Simulation summary

formula; symmetry; case; functional; remark; result
Ga3RuMg2; R-3m, rhombohedral; -; PBEsol; -; V/N 16 Å³ per atom
Li2TlAsCl6; R-3; -; r2SCAN; -; "wavenumber of the lowest-lying optical phonon at the Brillouin zone centre (negative if imaginary) 33.52 cm-1; direction-averaged optical dielectric constant 3.481; isotropically averaged refractive index n(λ → ∞) 1.866; birefringence Δn (n_e − n_o) -0.022"
K2TeBr4I2; I4/m, tetragonal; (001)-plane biaxial strain: +1.5%; PBEsol; without LO-TO splitting; maximum zone-center phonon frequency (no LO-TO splitting) 181 cm-1
GaRuZn; Pmmm, orthorhombic; -; SevenNet-l3i5 (machine-learned potential); -; V/N 18 Å³ per atom
RuZr2Ti; I4/mmm, tetragonal; -; r2SCAN; -; formation energy -0.3 eV/atom
Mn3HgS2Te2; Cm, monoclinic; -; r2SCAN; -; net spin moment 0.0 μB/atom
ordered Sr0.5Ca0.5O; R-3m, rhombohedral; (11-20)-plane biaxial strain: -4.5%; PBEsol; -; "total energy per atom referenced to zero strain 45.23 meV per atom; ⟨σ_∥⟩ (tension positive) -10.98 GPa"
Sn5S2Se2Te; R3m; -1.2% biaxial strain in the (10-10) plane; r2SCAN; "doubtful: differences from other cells or methods may come from unequal k-meshes, smearings or other settings; without LO-TO splitting"; maximum zone-center phonon frequency (no LO-TO splitting) 210 cm-1